Simulation summary

Calculations on ZrTaNb4N6 (C2/m, #12) with PET-OMat-S (machine-learned potential) yield a lowest ω_opt(Γ) (< 0 if imaginary) of -34.36 cm^-1.
With PET-OMat-S (machine-learned potential), we obtain for NiZnSe2 (R-3m) (-2.4% biaxial strain in the (0001) plane) a lowest ω_opt(Γ) (< 0 if imaginary) of 73.27 cm^-1.
With MACE-MPA-0 (machine-learned potential), we obtain for Ni12Sn3Sb (Pmm2) a lowest ω_opt(Γ) (< 0 if imaginary) of 67.34 cm^-1.
With PBE, we obtain for HfZrO4 (P-4m2, #115) (-1.5% uniaxial strain along [001], other dimensions held) (remark: doubtful) a lowest ω_opt(Γ) (< 0 if imaginary) of 86.80 cm^-1.
With MACE-MPA-0 (machine-learned potential), we obtain for Ta2AsP (Imm2, #44) (+4.5% uniaxial strain along [010], other dimensions held) a lowest ω_opt(Γ) (< 0 if imaginary) of 94.49 cm^-1.
With PBEsol, we obtain for MgZn5Se6 (Pmm2, #25) a lowest ω_opt(Γ) (< 0 if imaginary) of 50.92 cm^-1, a relative permittivity εr (electronic contribution, averaged over directions) of 6.908 and an orientationally averaged refractive index in the long-wavelength limit of 2.628.
With PBE, we obtain for antifluorite Li2S (Fm-3m) (+3.6% biaxial strain in the (110) plane, other dimensions held) a lowest ω_opt(Γ) (< 0 if imaginary) of 257.0 cm^-1 and a relative permittivity εr (electronic contribution, averaged over directions) of 3.844.
Calculations on Hf5S9Se (P3m1, #156) with MACE-MPA-0+D3(BJ) (machine-learned potential) yield a lowest ω_opt(Γ) (< 0 if imaginary) of 11.28 cm^-1.
Calculations on a sheet of PbSe with LDA yield a lowest ω_opt(Γ) (< 0 if imaginary) of 144.6 cm^-1.
Calculations on RuIrCo2 (C2/m, #12) with PET-OMat-S (machine-learned potential) yield a lowest ω_opt(Γ) (< 0 if imaginary) of 127.6 cm^-1.
With rev-vdW-DF2, we obtain for hcp Ru (P63/mmc) (+1.5% biaxial strain in the (0001) plane) a lowest ω_opt(Γ) (< 0 if imaginary) of 192.2 cm^-1.
Calculations on α-Ti (P63/mmc) with PET-OMat-S (machine-learned potential) yield a lowest ω_opt(Γ) (< 0 if imaginary) of 154.3 cm^-1.